Computed values

At the r²SCAN+SOC level, electrons in CuP3O8 in C2/m shows a Seebeck coefficient at room temperature and a carrier concentration of 1e+18 cm⁻³ of -441 μV K⁻¹, a Seebeck coefficient at room temperature and a carrier concentration of 1e+19 cm⁻³ of -248 μV K⁻¹, a Seebeck coefficient at room temperature and a carrier concentration of 1e+20 cm⁻³ of -89 μV K⁻¹ and a Seebeck coefficient at room temperature and a carrier concentration of 1e+21 cm⁻³ of -37 μV K⁻¹.

At the HSE06+SOC level, p-type carriers in Ga3Rh in P4_2/mnm shows a Seebeck coefficient at room temperature and a carrier concentration of 1e+18 cm⁻³ of 8 μV K⁻¹, a Seebeck coefficient at room temperature and a carrier concentration of 1e+19 cm⁻³ of 8 μV K⁻¹, a Seebeck coefficient at room temperature and a carrier concentration of 1e+20 cm⁻³ of 10 μV K⁻¹ and a Seebeck coefficient at room temperature and a carrier concentration of 1e+21 cm⁻³ of 11 μV K⁻¹.

According to r²SCAN+SOC, p-type carriers in SrRbPO4 in Pnma has a Seebeck coefficient at room temperature and a carrier concentration of 1e+18 cm⁻³ of 678 μV K⁻¹, a Seebeck coefficient at room temperature and a carrier concentration of 1e+19 cm⁻³ of 481 μV K⁻¹, a Seebeck coefficient at room temperature and a carrier concentration of 1e+20 cm⁻³ of 289 μV K⁻¹ and a Seebeck coefficient at room temperature and a carrier concentration of 1e+21 cm⁻³ of 136 μV K⁻¹.

At the r²SCAN+SOC level, mobile electrons in Lu2Ba2O5 in P4/mmm shows a Seebeck coefficient at room temperature and a carrier concentration of 1e+18 cm⁻³ of -446 μV K⁻¹, a Seebeck coefficient at room temperature and a carrier concentration of 1e+19 cm⁻³ of -253 μV K⁻¹, a Seebeck coefficient at room temperature and a carrier concentration of 1e+20 cm⁻³ of -92 μV K⁻¹ and a Seebeck coefficient at room temperature and a carrier concentration of 1e+21 cm⁻³ of -22 μV K⁻¹.

At the r²SCAN+SOC level, p-type carriers in CuCaTeF in P4/nmm shows a Seebeck coefficient at room temperature and a carrier concentration of 1e+18 cm⁻³ of 502 μV K⁻¹, a Seebeck coefficient at room temperature and a carrier concentration of 1e+19 cm⁻³ of 306 μV K⁻¹, a Seebeck coefficient at room temperature and a carrier concentration of 1e+20 cm⁻³ of 128 μV K⁻¹ and a Seebeck coefficient at room temperature and a carrier concentration of 1e+21 cm⁻³ of 61 μV K⁻¹.

According to r²SCAN+SOC, holes in RuSbAs in Pmn21 (remark: The undoped crystal's own electrons and holes change the coefficient by 10 μV/K or more up to 10¹⁹ per cm³ at 600 K and up to 10²⁰ at 900 K, and the second set's often at heavier doping and lower temperature too. Those values hang on the gap, and on giving electrons and holes the same relaxation time. r2SCAN usually makes a gap too narrow. HSE06 gives these bands a gap of 0.72 eV) has a Seebeck coefficient at room temperature and a carrier concentration of 1e+18 cm⁻³ of 569 μV K⁻¹, a Seebeck coefficient at room temperature and a carrier concentration of 1e+19 cm⁻³ of 377 μV K⁻¹, a Seebeck coefficient at room temperature and a carrier concentration of 1e+20 cm⁻³ of 217 μV K⁻¹ and a Seebeck coefficient at room temperature and a carrier concentration of 1e+21 cm⁻³ of 100 μV K⁻¹.

At the HSE06+SOC level, p-type carriers in AgP3Se6 in C2 shows a Seebeck coefficient at room temperature and a carrier concentration of 1e+18 cm⁻³ of 442 μV K⁻¹, a Seebeck coefficient at room temperature and a carrier concentration of 1e+19 cm⁻³ of 249 μV K⁻¹, a Seebeck coefficient at room temperature and a carrier concentration of 1e+20 cm⁻³ of 96 μV K⁻¹ and a Seebeck coefficient at room temperature and a carrier concentration of 1e+21 cm⁻³ of 31 μV K⁻¹.

At the r²SCAN+SOC level, p-type carriers in Na2GeO3 in Cmc2_1 shows a Seebeck coefficient at room temperature and a carrier concentration of 1e+18 cm⁻³ of 761 μV K⁻¹, a Seebeck coefficient at room temperature and a carrier concentration of 1e+19 cm⁻³ of 563 μV K⁻¹, a Seebeck coefficient at room temperature and a carrier concentration of 1e+20 cm⁻³ of 366 μV K⁻¹ and a Seebeck coefficient at room temperature and a carrier concentration of 1e+21 cm⁻³ of 181 μV K⁻¹.

According to HSE06+SOC, holes in SrSi2O5 in Cmce has a Seebeck coefficient at room temperature and a carrier concentration of 1e+18 cm⁻³ of 651 μV K⁻¹, a Seebeck coefficient at room temperature and a carrier concentration of 1e+19 cm⁻³ of 453 μV K⁻¹, a Seebeck coefficient at room temperature and a carrier concentration of 1e+20 cm⁻³ of 257 μV K⁻¹ and a Seebeck coefficient at room temperature and a carrier concentration of 1e+21 cm⁻³ of 77 μV K⁻¹.

According to HSE06+SOC, p-type carriers in Ag2SrSiSe4 in I222 has a Seebeck coefficient at room temperature and a carrier concentration of 1e+18 cm⁻³ of 358 μV K⁻¹, a Seebeck coefficient at room temperature and a carrier concentration of 1e+19 cm⁻³ of 173 μV K⁻¹ and a Seebeck coefficient at room temperature and a carrier concentration of 1e+20 cm⁻³ of 50 μV K⁻¹.

According to r²SCAN+SOC, p-type carriers in AlLaTe2 in Pm (remark: The undoped crystal's own electrons and holes change the coefficient by 10 μV/K or more up to 10¹⁸ per cm³ at 600 K and up to 10¹⁹ at 900 K, and the second set's often at heavier doping and lower temperature too. Those values hang on the gap, and on giving electrons and holes the same relaxation time. r2SCAN usually makes a gap too narrow. HSE06 gives these bands a gap of 0.56 eV) has a Seebeck coefficient at room temperature and a carrier concentration of 1e+18 cm⁻³ of 328 μV K⁻¹, a Seebeck coefficient at room temperature and a carrier concentration of 1e+19 cm⁻³ of 160 μV K⁻¹, a Seebeck coefficient at room temperature and a carrier concentration of 1e+20 cm⁻³ of 60 μV K⁻¹ and a Seebeck coefficient at room temperature and a carrier concentration of 1e+21 cm⁻³ of 36 μV K⁻¹.

According to HSE06+SOC, mobile electrons in Pb3Mg3TeO14P2 in P321 has a Seebeck coefficient at room temperature and a carrier concentration of 1e+18 cm⁻³ of -424 μV K⁻¹, a Seebeck coefficient at room temperature and a carrier concentration of 1e+19 cm⁻³ of -232 μV K⁻¹ and a Seebeck coefficient at room temperature and a carrier concentration of 1e+20 cm⁻³ of -79 μV K⁻¹.

According to HSE06+SOC, electrons in LaBi in Fm-3m has a Seebeck coefficient at room temperature and a carrier concentration of 1e+18 cm⁻³ of -10 μV K⁻¹, a Seebeck coefficient at room temperature and a carrier concentration of 1e+19 cm⁻³ of -10 μV K⁻¹, a Seebeck coefficient at room temperature and a carrier concentration of 1e+20 cm⁻³ of -11 μV K⁻¹ and a Seebeck coefficient at room temperature and a carrier concentration of 1e+21 cm⁻³ of -12 μV K⁻¹.

At the HSE06+SOC level, mobile electrons in alpha-Bi2O3 in P2_1/c shows a Seebeck coefficient at room temperature and a carrier concentration of 1e+18 cm⁻³ of -523 μV K⁻¹, a Seebeck coefficient at room temperature and a carrier concentration of 1e+19 cm⁻³ of -329 μV K⁻¹, a Seebeck coefficient at room temperature and a carrier concentration of 1e+20 cm⁻³ of -162 μV K⁻¹ and a Seebeck coefficient at room temperature and a carrier concentration of 1e+21 cm⁻³ of -59 μV K⁻¹.

At the r²SCAN+SOC level, mobile electrons in AgYSrSeS2 in Cmcm shows a Seebeck coefficient at room temperature and a carrier concentration of 1e+18 cm⁻³ of -492 μV K⁻¹, a Seebeck coefficient at room temperature and a carrier concentration of 1e+19 cm⁻³ of -297 μV K⁻¹, a Seebeck coefficient at room temperature and a carrier concentration of 1e+20 cm⁻³ of -124 μV K⁻¹ and a Seebeck coefficient at room temperature and a carrier concentration of 1e+21 cm⁻³ of -35 μV K⁻¹.

According to HSE06+SOC, p-type carriers in AgBO2 in C2/c has a Seebeck coefficient at room temperature and a carrier concentration of 1e+18 cm⁻³ of 644 μV K⁻¹, a Seebeck coefficient at room temperature and a carrier concentration of 1e+19 cm⁻³ of 446 μV K⁻¹, a Seebeck coefficient at room temperature and a carrier concentration of 1e+20 cm⁻³ of 253 μV K⁻¹ and a Seebeck coefficient at room temperature and a carrier concentration of 1e+21 cm⁻³ of 96 μV K⁻¹.

According to r²SCAN+SOC, p-type carriers in α-AgSbS2 in C2/c has a Seebeck coefficient at room temperature and a carrier concentration of 1e+18 cm⁻³ of 644 μV K⁻¹, a Seebeck coefficient at room temperature and a carrier concentration of 1e+19 cm⁻³ of 447 μV K⁻¹, a Seebeck coefficient at room temperature and a carrier concentration of 1e+20 cm⁻³ of 258 μV K⁻¹ and a Seebeck coefficient at room temperature and a carrier concentration of 1e+21 cm⁻³ of 104 μV K⁻¹.

At the HSE06+SOC level, holes in Sn2Se3S in P-1 shows a Seebeck coefficient at room temperature and a carrier concentration of 1e+18 cm⁻³ of 649 μV K⁻¹, a Seebeck coefficient at room temperature and a carrier concentration of 1e+19 cm⁻³ of 453 μV K⁻¹, a Seebeck coefficient at room temperature and a carrier concentration of 1e+20 cm⁻³ of 270 μV K⁻¹ and a Seebeck coefficient at room temperature and a carrier concentration of 1e+21 cm⁻³ of 108 μV K⁻¹.

According to r²SCAN+SOC, mobile electrons in CuNaSe in P4/nmm (remark: The undoped crystal's own electrons and holes change the coefficient by 10 μV/K or more up to 10¹⁸ per cm³ at 900 K, and the second set's often at heavier doping and lower temperature too. Those values hang on the gap, and on giving electrons and holes the same relaxation time. r2SCAN usually makes a gap too narrow. HSE06 gives these bands a gap of 1.16 eV) has a Seebeck coefficient at room temperature and a carrier concentration of 1e+18 cm⁻³ of -230 μV K⁻¹, a Seebeck coefficient at room temperature and a carrier concentration of 1e+19 cm⁻³ of -82 μV K⁻¹ and a Seebeck coefficient at room temperature and a carrier concentration of 1e+20 cm⁻³ of -25 μV K⁻¹.

According to HSE06+SOC, p-type carriers in tetragonal perovskite TaSrO2N has a Seebeck coefficient at room temperature and a carrier concentration of 1e+18 cm⁻³ of 486 μV K⁻¹, a Seebeck coefficient at room temperature and a carrier concentration of 1e+19 cm⁻³ of 292 μV K⁻¹, a Seebeck coefficient at room temperature and a carrier concentration of 1e+20 cm⁻³ of 125 μV K⁻¹ and a Seebeck coefficient at room temperature and a carrier concentration of 1e+21 cm⁻³ of 54 μV K⁻¹.

At the HSE06+SOC level, p-type carriers in WSrBa2O6 in C2/m shows a Seebeck coefficient at room temperature and a carrier concentration of 1e+18 cm⁻³ of 679 μV K⁻¹, a Seebeck coefficient at room temperature and a carrier concentration of 1e+19 cm⁻³ of 482 μV K⁻¹, a Seebeck coefficient at room temperature and a carrier concentration of 1e+20 cm⁻³ of 292 μV K⁻¹ and a Seebeck coefficient at room temperature and a carrier concentration of 1e+21 cm⁻³ of 142 μV K⁻¹.

According to r²SCAN+SOC, p-type carriers in InSiS3 in C2/m has a Seebeck coefficient at room temperature and a carrier concentration of 1e+18 cm⁻³ of 682 μV K⁻¹, a Seebeck coefficient at room temperature and a carrier concentration of 1e+19 cm⁻³ of 484 μV K⁻¹, a Seebeck coefficient at room temperature and a carrier concentration of 1e+20 cm⁻³ of 287 μV K⁻¹ and a Seebeck coefficient at room temperature and a carrier concentration of 1e+21 cm⁻³ of 103 μV K⁻¹.

At the HSE06+SOC level, p-type carriers in Ti2Ca3O7 in I4/mmm shows a Seebeck coefficient at room temperature and a carrier concentration of 1e+18 cm⁻³ of 610 μV K⁻¹, a Seebeck coefficient at room temperature and a carrier concentration of 1e+19 cm⁻³ of 412 μV K⁻¹, a Seebeck coefficient at room temperature and a carrier concentration of 1e+20 cm⁻³ of 217 μV K⁻¹ and a Seebeck coefficient at room temperature and a carrier concentration of 1e+21 cm⁻³ of 65 μV K⁻¹.

At the r²SCAN+SOC level, electrons in ZnVAsO6 in P-31c shows a Seebeck coefficient at room temperature and a carrier concentration of 1e+18 cm⁻³ of -553 μV K⁻¹, a Seebeck coefficient at room temperature and a carrier concentration of 1e+19 cm⁻³ of -357 μV K⁻¹, a Seebeck coefficient at room temperature and a carrier concentration of 1e+20 cm⁻³ of -178 μV K⁻¹ and a Seebeck coefficient at room temperature and a carrier concentration of 1e+21 cm⁻³ of -65 μV K⁻¹.

According to r²SCAN+SOC, holes in HgPdP2O7 in C2/c (remark: The undoped crystal's own electrons and holes change the coefficient by 10 μV/K or more up to 10¹⁸ per cm³ at 900 K, and the second set's often at heavier doping and lower temperature too. Those values hang on the gap, and on giving electrons and holes the same relaxation time. r2SCAN usually makes a gap too narrow. HSE06 gives these bands a gap of 3.38 eV; The holes are so heavy that they may hop rather than move in bands, which the calculation assumes) has a Seebeck coefficient at room temperature and a carrier concentration of 1e+18 cm⁻³ of 776 μV K⁻¹, a Seebeck coefficient at room temperature and a carrier concentration of 1e+19 cm⁻³ of 578 μV K⁻¹, a Seebeck coefficient at room temperature and a carrier concentration of 1e+20 cm⁻³ of 379 μV K⁻¹ and a Seebeck coefficient at room temperature and a carrier concentration of 1e+21 cm⁻³ of 178 μV K⁻¹.

At the HSE06+SOC level, mobile electrons in GaBiCaB2O7 in Cmm2 shows a Seebeck coefficient at room temperature and a carrier concentration of 1e+18 cm⁻³ of -571 μV K⁻¹, a Seebeck coefficient at room temperature and a carrier concentration of 1e+19 cm⁻³ of -375 μV K⁻¹, a Seebeck coefficient at room temperature and a carrier concentration of 1e+20 cm⁻³ of -197 μV K⁻¹ and a Seebeck coefficient at room temperature and a carrier concentration of 1e+21 cm⁻³ of -83 μV K⁻¹.

According to HSE06+SOC, mobile electrons in Pb6S5 in C2/m has a Seebeck coefficient at room temperature and a carrier concentration of 1e+18 cm⁻³ of -13 μV K⁻¹, a Seebeck coefficient at room temperature and a carrier concentration of 1e+19 cm⁻³ of -15 μV K⁻¹, a Seebeck coefficient at room temperature and a carrier concentration of 1e+20 cm⁻³ of -33 μV K⁻¹ and a Seebeck coefficient at room temperature and a carrier concentration of 1e+21 cm⁻³ of -41 μV K⁻¹.

At the HSE06+SOC level, electrons in Ba6ZrO8 in Fm-3m shows a Seebeck coefficient at room temperature and a carrier concentration of 1e+18 cm⁻³ of -452 μV K⁻¹, a Seebeck coefficient at room temperature and a carrier concentration of 1e+19 cm⁻³ of -262 μV K⁻¹, a Seebeck coefficient at room temperature and a carrier concentration of 1e+20 cm⁻³ of -125 μV K⁻¹ and a Seebeck coefficient at room temperature and a carrier concentration of 1e+21 cm⁻³ of -56 μV K⁻¹.

At the r²SCAN+SOC level, p-type carriers in RhAgBaF6 in P312 (remark: The holes are so heavy that they may hop rather than move in bands, which the calculation assumes) shows a Seebeck coefficient at room temperature and a carrier concentration of 1e+18 cm⁻³ of 832 μV K⁻¹, a Seebeck coefficient at room temperature and a carrier concentration of 1e+19 cm⁻³ of 633 μV K⁻¹, a Seebeck coefficient at room temperature and a carrier concentration of 1e+20 cm⁻³ of 434 μV K⁻¹ and a Seebeck coefficient at room temperature and a carrier concentration of 1e+21 cm⁻³ of 233 μV K⁻¹.

At the r²SCAN+SOC level, holes in Ca6Si2NF in Fm-3m (remark: The undoped crystal's own electrons and holes change the coefficient by 10 μV/K or more up to 10¹⁸ per cm³ at 600 K and up to 10¹⁹ at 900 K, and the second set's often at heavier doping and lower temperature too. Those values hang on the gap, and on giving electrons and holes the same relaxation time. r2SCAN usually makes a gap too narrow. HSE06 gives these bands a gap of 0.66 eV) shows a Seebeck coefficient at room temperature and a carrier concentration of 1e+18 cm⁻³ of 408 μV K⁻¹, a Seebeck coefficient at room temperature and a carrier concentration of 1e+19 cm⁻³ of 220 μV K⁻¹, a Seebeck coefficient at room temperature and a carrier concentration of 1e+20 cm⁻³ of 79 μV K⁻¹ and a Seebeck coefficient at room temperature and a carrier concentration of 1e+21 cm⁻³ of 24 μV K⁻¹.

At the r²SCAN+SOC level, p-type carriers in GaPt in P2_13 (remark: The undoped crystal's own electrons and holes change the coefficient by 10 μV/K or more up to 10²¹ per cm³ at 300 K, up to 10²¹ at 600 K and up to 10²¹ at 900 K, and the second set's often at heavier doping and lower temperature too. Those values hang on the overlap, and on giving electrons and holes the same relaxation time. HSE06 gives these bands no gap) shows a Seebeck coefficient at room temperature and a carrier concentration of 1e+18 cm⁻³ of 17 μV K⁻¹, a Seebeck coefficient at room temperature and a carrier concentration of 1e+19 cm⁻³ of 17 μV K⁻¹, a Seebeck coefficient at room temperature and a carrier concentration of 1e+20 cm⁻³ of 17 μV K⁻¹ and a Seebeck coefficient at room temperature and a carrier concentration of 1e+21 cm⁻³ of 16 μV K⁻¹.

According to HSE06+SOC, mobile electrons in Hg2As3Br in C2/c has a Seebeck coefficient at room temperature and a carrier concentration of 1e+18 cm⁻³ of -435 μV K⁻¹, a Seebeck coefficient at room temperature and a carrier concentration of 1e+19 cm⁻³ of -243 μV K⁻¹, a Seebeck coefficient at room temperature and a carrier concentration of 1e+20 cm⁻³ of -98 μV K⁻¹ and a Seebeck coefficient at room temperature and a carrier concentration of 1e+21 cm⁻³ of -27 μV K⁻¹.